r2SCAN meta-GGA run on Sr2Au3InGa4 (space group P-4m2, tetragonal) finished: Sr 4d partial density of states at the Fermi level per eV per Sr atom = 0.45, Au 5d partial density of states at the Fermi level per eV per Au atom = 0.10, In 5s partial density of states at the Fermi level per eV per In atom = 0.033, In 5p partial density of states at the Fermi level per eV per In atom = 0.24, Ga 4s partial density of states at the Fermi level per eV per Ga atom = 0.052, Ga 4p partial density of states at the Fermi level per eV per Ga atom = 0.47
r2SCAN meta-GGA run on Ru2HfAl (space group P4/mmm, tetragonal) finished: Ru 4d partial density of states at the Fermi level per eV per Ru atom = 0.59, Hf 5d partial density of states at the Fermi level per eV per Hf atom = 0.36, Al 3p partial density of states at the Fermi level per eV per Al atom = 0.22